We ran r²SCAN+rVV10 on the reaction O-SiH3* + OH → O-SiH2* + H2O (hydrogen abstraction by a radical; following O-H* + SiH3(NiPr2) → O-SiH3* + HNiPr2; the grafted Si is bonded to one O of the surface) on (101)-oriented alpha-cristobalite SiO$_2$ with a silanol number of 4.9 OH/nm2 (all single silanols) (A$_{cell}$ = 1.63 nm²) and found that its pre-reaction HOMO level of the slab relative to E$_{vac}$ is -8.12 eV, its E$_{LUMO}$ − E$_{vac}$ of the slab before reaction is -1.52 eV, its slab HOMO energy vs. vacuum after reaction (any gas-phase product removed) is -5.50 eV and its vacuum-aligned lowest empty level of the slab after reaction and purge of any gaseous product is -2.94 eV.
When the reaction O-H* + In(NMe2)3 → O-In(NMe2)2* + HNMe2 (first ligand exchange) on hydroxylated α-Al2O3(0001), with 15.3 bridging OH per nm² (1.37 nm² cell) is calculated with r²SCAN+rVV10, the pre-reaction HOMO level of the slab relative to E$_{vac}$ is -5.57 eV, the E$_{LUMO}$ − E$_{vac}$ of the slab before reaction is -0.60 eV and the Δμ$_⊥$ per cell (TS minus unreacted surface, positive toward vacuum) is -0.16 e Å.
We ran r²SCAN+rVV10 on the etch step (*N)2Si(OH)2 + H2O(g) + H2O(g) → (*N)Si(OH)3 + *NH + H2O(g) (H2O breaking the Si-N back bond, with a second H2O as the proton's relay; once the site has reacted with 1 H2O; the site also has a dative bond to *NH2) on NH$_2$/NH-terminated β-Si$_3$N$_4$(0001) (6.0 NH$_2$/nm², 6.0 NH/nm²) (A$_{cell}$ = 1.50 nm²) and found that its E$_{HOMO}$ (slab, before reaction, vs. vacuum) is -4.41 eV and its vacuum-aligned LUMO level of the starting slab is -0.59 eV.